Relaxed structures from a DFT study of these cases:
- H2 adsorbed on AlN(0001), with NH2 on three in four of the top Al atoms and NH3 on the rest, carrying the product of N-H* + Mo(NMe2)4 → N-Mo(NMe2)3* + HNMe2
- the reaction Mo(NMe2)3* + H2 → MoH(NMe2)2* + HNMe2 on AlN(0001), with NH2 on three in four of the top Al atoms and NH3 on the rest, carrying the product of N-H* + Mo(NMe2)4 → N-Mo(NMe2)3* + HNMe2

They can include metastable forms and reference structures, such as a clean host or a free molecule. Learned potentials proposed many of the starting structures, and made any amorphous part.

A slab (Al48C6H53MoN63, net moment 2 μB), relaxed in r2SCAN+rVV10 with the first 57 atoms held:
171
Lattice="10.7517 0 0 -5.3759 9.3113 0 0 0 32.5" pbc="T T F"
H 1.787 0.009 6
H -0.886 1.552 6
H 1.786 3.095 6
H 7.163 3.113 6
H 4.49 4.656 6
H 1.787 6.216 6
H 7.163 6.199 6
H -0.885 7.759 6
H 1.787 9.303 6
N 7.169 0.002 7.022
N 4.48 1.552 7.023
N 9.854 1.552 7.022
N 1.793 3.106 7.022
N 7.169 3.103 7.022
N -0.896 4.656 7.023
N 4.478 4.656 7.022
N -3.583 6.209 7.023
N 1.793 6.206 7.022
N -0.897 7.76 7.023
N 4.48 7.759 7.023
N -3.583 9.31 7.023
Al 3.621 0.063 7.587
Al 0.896 1.552 7.617
Al 6.199 1.552 7.587
Al 3.62 3.04 7.587
Al -1.755 3.167 7.587
Al 0.823 4.656 7.587
Al 6.272 4.656 7.617
Al -1.755 6.144 7.587
Al 3.62 6.271 7.587
Al 0.896 7.76 7.617
Al 6.199 7.759 7.587
Al 3.621 9.248 7.587
N 3.584 0 9.482
N 8.96 0 9.482
N 0.896 1.552 9.482
N 6.272 1.552 9.482
N -1.792 3.104 9.482
N 3.584 3.104 9.482
N 0.896 4.656 9.482
N 6.272 4.656 9.482
N -1.792 6.208 9.482
N 3.584 6.208 9.482
N -4.48 7.759 9.482
N 0.896 7.759 9.482
Al 1.792 0 10.07
Al 7.168 0 10.07
Al -0.896 1.552 10.07
Al 4.48 1.552 10.07
Al 1.792 3.104 10.07
Al 7.168 3.104 10.07
Al -0.896 4.656 10.07
Al 4.48 4.656 10.07
Al -3.584 6.208 10.07
Al 1.792 6.208 10.07
Al -0.896 7.759 10.07
Al 4.48 7.759 10.07
N 1.79 0.006 11.949
N 1.789 3.101 11.948
N -0.899 4.654 11.948
N 1.791 6.211 11.95
N -0.891 7.757 11.948
N 1.79 9.308 11.95
N -0.893 1.553 11.953
N 4.481 1.554 11.958
N 7.17 3.109 11.952
N 4.484 4.656 11.951
N 7.166 6.203 11.952
N 4.479 7.758 11.959
Al 8.957 0.005 12.564
Al 0.894 1.553 12.579
Al 6.282 1.555 12.563
Al -1.791 3.106 12.577
Al 3.579 3.111 12.559
Al 0.89 4.656 12.551
Al 6.272 4.653 12.586
Al -1.791 6.206 12.568
Al 3.582 6.202 12.566
Al -4.472 7.76 12.56
Al 0.896 7.76 12.576
Al -1.793 9.305 12.555
N 6.282 1.554 14.443
N 3.572 3.108 14.444
N 0.89 4.656 14.424
N -1.785 6.208 14.444
N -4.472 7.766 14.439
N -1.789 9.308 14.434
N 3.581 9.31 14.447
N 0.898 1.56 14.461
N -1.784 3.105 14.461
N 6.267 4.651 14.465
N 3.576 6.2 14.457
N 0.897 7.754 14.456
Al 4.487 1.551 14.959
Al 1.775 3.121 15.041
Al 1.77 6.195 15.04
Al 4.483 7.756 14.979
Al 1.803 0.007 15.068
Al 9.855 1.547 15.075
Al 7.177 3.108 15.099
Al 4.481 4.646 15.091
Al -0.887 4.656 15.06
Al -3.582 6.206 15.065
Al -0.895 7.765 15.067
Al 1.794 9.307 15.085
N 1.878 0.138 16.926
N 9.893 1.391 16.909
N 4.448 1.604 16.898
N 1.782 3.208 16.938
N 7.273 3.161 16.935
N 4.572 4.532 16.932
N 1.766 6.109 16.937
N 7.06 6.23 16.924
N 4.621 7.776 16.913
N -0.887 7.86 16.9
N 1.799 9.177 16.938
N -0.881 4.758 16.965
H -1.242 5.704 17.094
H 0.992 0.546 17.23
H 3.545 1.195 17.204
H 4.552 2.598 17.176
H 2.741 3.36 17.228
H 2.721 5.835 17.166
H 5.415 7.159 17.19
H 4.839 8.746 17.172
H 0.903 8.786 17.228
H 5.213 1.062 17.287
H 1.584 2.274 17.287
H -1.67 4.173 17.251
H 5.371 5.047 17.287
H 7.254 5.29 17.27
H -2.952 6.806 17.312
H 1.703 7.064 17.296
H 9.099 0.951 17.354
H 7.953 2.586 17.411
H 3.77 7.542 17.412
H -1.518 8.437 17.431
H -3.437 8.584 17.449
H 7.279 0.729 17.458
H -0.536 2.133 17.529
H 6.463 3.291 17.523
H -0.349 7.298 17.542
H 3.862 4.625 17.668
Mo 0.818 4.651 18.433
H -1.812 6.292 18.881
H 1.621 1.656 19.297
N 0.023 3.032 19.308
N 2.756 4.77 19.311
H 4.386 6.128 19.321
H 2.767 6.881 19.337
H -1.889 3.92 19.385
H 8.87 2.159 19.612
H 3.209 2.729 19.557
H 0.046 0.955 19.656
C 3.351 6.031 19.702
C 0.678 1.843 19.808
C -1.33 3.092 19.819
N 0.065 5.929 19.784
C -1.258 6.525 19.786
H 4.555 3.824 19.873
H -1.21 7.621 19.886
C 3.462 3.703 19.978
H -1.851 6.158 20.635
H 3.429 6.152 20.796
H 0.889 1.914 20.886
H -1.333 3.224 20.912
H 3.259 3.653 21.064
C 0.63 6.091 21.116
H 1.517 5.479 21.236
H 0.886 7.14 21.328
H -0.103 5.783 21.874

A slab (Al48C4H48MoN62, net moment 2 μB), relaxed in r2SCAN+rVV10 with the first 57 atoms held:
163
Lattice="10.7517 0 0 -5.3759 9.3113 0 0 0 32.5" pbc="T T F"
H 1.787 0.009 6
H -0.886 1.552 6
H 1.786 3.095 6
H 7.163 3.113 6
H 4.49 4.656 6
H 1.787 6.216 6
H 7.163 6.199 6
H -0.885 7.759 6
H 1.787 9.303 6
N 7.169 0.002 7.022
N 4.48 1.552 7.023
N 9.854 1.552 7.022
N 1.793 3.106 7.022
N 7.169 3.103 7.022
N -0.896 4.656 7.023
N 4.478 4.656 7.022
N -3.583 6.209 7.023
N 1.793 6.206 7.022
N -0.897 7.76 7.023
N 4.48 7.759 7.023
N -3.583 9.31 7.023
Al 3.621 0.063 7.587
Al 0.896 1.552 7.617
Al 6.199 1.552 7.587
Al 3.62 3.04 7.587
Al -1.755 3.167 7.587
Al 0.823 4.656 7.587
Al 6.272 4.656 7.617
Al -1.755 6.144 7.587
Al 3.62 6.271 7.587
Al 0.896 7.76 7.617
Al 6.199 7.759 7.587
Al 3.621 9.248 7.587
N 3.584 0 9.482
N 8.96 0 9.482
N 0.896 1.552 9.482
N 6.272 1.552 9.482
N -1.792 3.104 9.482
N 3.584 3.104 9.482
N 0.896 4.656 9.482
N 6.272 4.656 9.482
N -1.792 6.208 9.482
N 3.584 6.208 9.482
N -4.48 7.759 9.482
N 0.896 7.759 9.482
Al 1.792 0 10.07
Al 7.168 0 10.07
Al -0.896 1.552 10.07
Al 4.48 1.552 10.07
Al 1.792 3.104 10.07
Al 7.168 3.104 10.07
Al -0.896 4.656 10.07
Al 4.48 4.656 10.07
Al -3.584 6.208 10.07
Al 1.792 6.208 10.07
Al -0.896 7.759 10.07
Al 4.48 7.759 10.07
N 1.791 0.004 11.949
N 1.79 3.1 11.948
N -0.901 4.654 11.947
N 1.793 6.212 11.949
N -0.891 7.758 11.946
N -0.894 1.552 11.952
N 4.481 1.553 11.959
N 7.167 3.11 11.953
N 4.485 4.656 11.951
N 7.164 6.202 11.953
N 4.48 7.76 11.96
N 1.791 9.308 11.95
Al 0.89 4.657 12.544
Al 8.957 0.005 12.567
Al 0.894 1.551 12.576
Al 6.281 1.554 12.564
Al -1.793 3.104 12.574
Al 3.582 3.111 12.56
Al 6.272 4.654 12.592
Al -1.793 6.208 12.565
Al 3.586 6.202 12.564
Al -4.472 7.759 12.564
Al 0.894 7.761 12.576
Al -1.792 9.304 12.558
N 6.28 1.553 14.443
N 3.574 3.109 14.447
N 0.889 4.658 14.413
N -1.79 6.213 14.438
N -4.472 7.765 14.444
N -1.789 9.307 14.439
N 8.958 0 14.453
N 0.896 1.556 14.456
N -1.787 3.101 14.456
N 6.265 4.651 14.477
N 3.584 6.199 14.453
N 0.896 7.754 14.454
Al 4.486 1.549 14.963
Al 1.772 3.12 15.023
Al -0.893 4.66 15.038
Al 1.775 6.197 15.024
Al 4.483 7.757 14.985
Al 1.803 0.006 15.072
Al -0.895 1.549 15.079
Al 7.177 3.104 15.1
Al 4.479 4.646 15.101
Al -3.58 6.208 15.077
Al -0.895 7.761 15.079
Al 1.792 9.306 15.086
N 1.882 0.13 16.931
N 9.906 1.411 16.921
N 4.436 1.586 16.904
N 1.768 3.199 16.91
N 7.263 3.152 16.939
N -0.899 4.744 16.929
N 1.816 6.111 16.909
N 7.054 6.216 16.937
N -0.89 7.845 16.912
N 4.613 7.784 16.926
N 1.8 9.176 16.936
N 4.555 4.54 16.957
H -1.271 5.679 17.102
H 2.781 5.868 17.121
H 3.528 1.178 17.201
H 4.546 2.57 17.202
H 2.727 3.318 17.213
H -1.67 4.135 17.213
H 5.391 7.153 17.213
H 4.857 8.75 17.177
H 0.916 8.761 17.233
H 1.01 0.548 17.257
H 5.195 1.029 17.288
H 1.531 2.286 17.285
H 5.346 5.059 17.327
H 7.238 5.267 17.264
H 1.713 7.052 17.288
H 9.114 0.981 17.379
H 7.924 2.564 17.423
H -2.96 6.774 17.357
H 3.746 7.587 17.414
H -1.526 8.436 17.423
H -3.43 8.571 17.444
H 7.271 0.721 17.468
H -0.517 2.162 17.522
H 6.444 3.287 17.513
H -0.392 7.262 17.575
H 3.843 4.607 17.68
Mo 0.832 4.67 18.37
H 2.446 4.642 19.12
H -1.842 5.826 19.343
H -1.87 3.634 19.393
N 0.176 3.141 19.462
N 0.223 6.22 19.466
H 9.213 1.909 19.65
H 0.726 1.119 19.737
H 2.071 2.288 19.735
H -1.44 7.513 19.707
H 2.148 6.986 19.784
H 0.851 8.207 19.826
C -1.194 2.931 19.88
C -1.141 6.466 19.881
C 1.038 2.131 20.042
C 1.12 7.171 20.091
H -1.298 3.061 20.967
H -1.268 6.275 20.957
H 1.004 2.163 21.141
H 1.079 7.097 21.188
